DFT results

clean m-HfO$_2$(001), surface Hf atom (bonded to 4 O, and to F of the adsorbate; 0.8 Å below the adsorbate-free surface's top heavy atom) beside reacted HF (split into F (on Hf) and H (on O)), θ = 0.95 nm⁻²; r²SCAN on r²SCAN+rVV10 geometries (remark: the surface is metastable, as it has a lower form; other products may be lower); ground-state Bader charge of Hf 2.58 e; Q$_{Bader}$ of Hf (final state, incl. core-hole charge) 2.75 e